Computed values

According to DFT-r2SCAN, CaCd₂P₂ in P-3m1 has an average phonon frequency of the Ca atoms of 155 cm⁻¹, an average phonon frequency of the Cd atoms of 97 cm⁻¹ and an average phonon frequency of the P atoms of 242 cm⁻¹. At the DFT-r2SCAN level, Sr2P2TeO9 in P-1 shows an average phonon frequency of the Sr atoms of 123 cm⁻¹, an average phonon frequency of the P atoms of 637 cm⁻¹, an average phonon frequency of the Te atoms of 185 cm⁻¹ and an average phonon frequency of the O atoms of 483 cm⁻¹. At the r²SCAN+rVV10 level, Ba₅P₅I₃ in C2/m shows an average phonon frequency of the Ba atoms of 82 cm⁻¹, an average phonon frequency of the P atoms of 231 cm⁻¹ and an average phonon frequency of the I atoms of 64 cm⁻¹. According to DFT-r2SCAN, Rb₂CdP₂O₇ in P2₁/c has an average phonon frequency of the Rb atoms of 79 cm⁻¹, an average phonon frequency of the Cd atoms of 127 cm⁻¹, an average phonon frequency of the P atoms of 629 cm⁻¹ and an average phonon frequency of the O atoms of 492 cm⁻¹. According to DFT-r2SCAN, ZrIn₃ in I4/mmm has an average phonon frequency of the Zr atoms of 148 cm⁻¹ and an average phonon frequency of the In atoms of 107 cm⁻¹. At the DFT-r2SCAN level, Bi2O2(SeO4) in Ccce shows an average phonon frequency of the Bi atoms of 94 cm⁻¹, an average phonon frequency of the Se atoms of 328 cm⁻¹ and an average phonon frequency of the O atoms of 399 cm⁻¹. According to r²SCAN+rVV10, BiScSe₃ in R3m has an average phonon frequency of the Bi atoms of 80 cm⁻¹, an average phonon frequency of the Sc atoms of 194 cm⁻¹ and an average phonon frequency of the Se atoms of 132 cm⁻¹. At the DFT-r2SCAN level, Sr₂SnO(PO₄)₂ in C2/c shows an average phonon frequency of the Sr atoms of 125 cm⁻¹, an average phonon frequency of the Sn atoms of 211 cm⁻¹, an average phonon frequency of the P atoms of 641 cm⁻¹ and an average phonon frequency of the O atoms of 496 cm⁻¹. According to DFT-r2SCAN, ScAlO3 perovskite in Pnma has an average phonon frequency of the Sc atoms of 279 cm⁻¹, an average phonon frequency of the Al atoms of 433 cm⁻¹ and an average phonon frequency of the O atoms of 488 cm⁻¹. According to r²SCAN+rVV10, ordered Hg₀.₅Cd₀.₅Se in P-4m2 has an average phonon frequency of the Hg atoms of 58 cm⁻¹, an average phonon frequency of the Cd atoms of 98 cm⁻¹ and an average phonon frequency of the Se atoms of 147 cm⁻¹. According to r²SCAN+U, Ba₂MnZrO₆ in Fm-3m has an average phonon frequency of the Ba atoms of 120 cm⁻¹, an average phonon frequency of the Mn atoms of 322 cm⁻¹, an average phonon frequency of the Zr atoms of 225 cm⁻¹ and an average phonon frequency of the O atoms of 394 cm⁻¹. At the r²SCAN+rVV10 level, BaSrZnP₂ in Cmc2₁ shows an average phonon frequency of the Ba atoms of 85 cm⁻¹, an average phonon frequency of the Sr atoms of 130 cm⁻¹, an average phonon frequency of the Zn atoms of 121 cm⁻¹ and an average phonon frequency of the P atoms of 227 cm⁻¹. At the DFT-r2SCAN level, CaCdGe in P-62m shows an average phonon frequency of the Ca atoms of 168 cm⁻¹, an average phonon frequency of the Cd atoms of 92 cm⁻¹ and an average phonon frequency of the Ge atoms of 139 cm⁻¹. According to r²SCAN+U, MnVF5 in C2/c has an average phonon frequency of the Mn atoms of 191 cm⁻¹, an average phonon frequency of the V atoms of 331 cm⁻¹ and an average phonon frequency of the F atoms of 283 cm⁻¹. According to DFT-r2SCAN, tetragonal YOCl in P4/nmm has an average phonon frequency of the Y atoms of 177 cm⁻¹, an average phonon frequency of the O atoms of 442 cm⁻¹ and an average phonon frequency of the Cl atoms of 164 cm⁻¹. At the DFT-r2SCAN level, Ca₅Ge₃ in I4/mcm shows an average phonon frequency of the Ca atoms of 156 cm⁻¹ and an average phonon frequency of the Ge atoms of 126 cm⁻¹. According to DFT-r2SCAN, VMnAs in P4/nmm has an average phonon frequency of the V atoms of 246 cm⁻¹, an average phonon frequency of the Mn atoms of 156 cm⁻¹ and an average phonon frequency of the As atoms of 188 cm⁻¹. According to DFT-r2SCAN, LaCu₃Rh₄O₁₂ in Im-3 has a phonon band center of 366 cm⁻¹, a θD (from mean phonon frequency) of 703 K, a largest frequency gap in the phonon band structure of 102 cm⁻¹, a zero-point vibrational energy of 68.2 meV per atom and a specific heat cv at 298 K of 0.404 J g⁻¹ K⁻¹. According to DFT-r2SCAN, Sr₂MgGe₂O₇ in P-42₁m has an average phonon frequency of the Sr atoms of 124 cm⁻¹, an average phonon frequency of the Mg atoms of 371 cm⁻¹, an average phonon frequency of the Ge atoms of 298 cm⁻¹ and an average phonon frequency of the O atoms of 441 cm⁻¹. At the DFT-r2SCAN level, BiPtSe in P2₁3 shows an average phonon frequency of the Bi atoms of 100 cm⁻¹, an average phonon frequency of the Pt atoms of 98 cm⁻¹ and an average phonon frequency of the Se atoms of 142 cm⁻¹. According to r²SCAN+U, CuNiAuO₄ in Imma has an average phonon frequency of the Cu atoms of 149 cm⁻¹, an average phonon frequency of the Ni atoms of 231 cm⁻¹, an average phonon frequency of the Au atoms of 176 cm⁻¹ and an average phonon frequency of the O atoms of 403 cm⁻¹. According to DFT-r2SCAN, ZnPtSbO₆ in P-31c has a phonon band center of 371 cm⁻¹, a θD (from mean phonon frequency) of 712 K, a largest frequency gap in the phonon band structure of 102 cm⁻¹, a zero-point vibrational energy of 69.0 meV per atom and a specific heat cv at 298 K of 0.351 J g⁻¹ K⁻¹. According to r²SCAN+rVV10, Hg₂GeSiAs₄ in I-4 has a phonon band center of 167 cm⁻¹, a θD (from mean phonon frequency) of 321 K, a largest frequency gap in the phonon band structure of 96 cm⁻¹, a zero-point vibrational energy of 31.1 meV per atom and a specific heat cv at 298 K of 0.232 J g⁻¹ K⁻¹. According to r²SCAN+U, ZnMnTi₂O₆ in R3 has an average phonon frequency of the Zn atoms of 161 cm⁻¹, an average phonon frequency of the Mn atoms of 195 cm⁻¹, an average phonon frequency of the Ti atoms of 321 cm⁻¹ and an average phonon frequency of the O atoms of 433 cm⁻¹. According to r²SCAN+rVV10, InAsTe₃ in P2₁/m has a phonon band center of 98 cm⁻¹, a θD (from mean phonon frequency) of 188 K, a largest frequency gap in the phonon band structure of 0 cm⁻¹, a zero-point vibrational energy of 18.3 meV per atom and a specific heat cv at 298 K of 0.213 J g⁻¹ K⁻¹. According to DFT-r2SCAN, W7Mo in R-3m has an average phonon frequency of the W atoms of 161 cm⁻¹ and an average phonon frequency of the Mo atoms of 217 cm⁻¹. According to DFT-r2SCAN, Na₃WO₄F in Pnma has an average phonon frequency of the Na atoms of 194 cm⁻¹, an average phonon frequency of the W atoms of 191 cm⁻¹, an average phonon frequency of the O atoms of 438 cm⁻¹ and an average phonon frequency of the F atoms of 253 cm⁻¹. At the DFT-r2SCAN level, Ba₂H₃Br in P-3m1 shows an average phonon frequency of the Ba atoms of 86 cm⁻¹, an average phonon frequency of the H atoms of 740 cm⁻¹ and an average phonon frequency of the Br atoms of 82 cm⁻¹. According to r²SCAN+rVV10, EuPSe3 in P21/c has an average phonon frequency of the Eu atoms of 77 cm⁻¹, an average phonon frequency of the P atoms of 377 cm⁻¹ and an average phonon frequency of the Se atoms of 134 cm⁻¹. At the DFT-r2SCAN level, B20 CoSi shows an average phonon frequency of the Co atoms of 240 cm⁻¹ and an average phonon frequency of the Si atoms of 343 cm⁻¹. At the DFT-r2SCAN level, monoclinic Rb₂KYF₆ shows an average phonon frequency of the Rb atoms of 75 cm⁻¹, an average phonon frequency of the K atoms of 149 cm⁻¹, an average phonon frequency of the Y atoms of 198 cm⁻¹ and an average phonon frequency of the F atoms of 219 cm⁻¹. At the r²SCAN+U level, Rb2V3O8 in P4bm shows an average phonon frequency of the Rb atoms of 73 cm⁻¹, an average phonon frequency of the V atoms of 391 cm⁻¹ and an average phonon frequency of the O atoms of 422 cm⁻¹.